Simulation summary

With r²SCAN+D3(BJ), we obtain for a neutral S vacancy (site 4 of 4) in ZrNb2MoS8 (Imm2) (24-atom cell, from the pure elements) (remark: doubtful: it includes the strain energy of another functional's geometry) a formation energy of 2.4 eV. Calculations on the (001) surface of YNiAl3 (Pnma, No. 62) (21.1 Å film) with DFT-HSE06 yield a density of states within about 0.2 eV of the Fermi level of 0.334 states/eV per atom.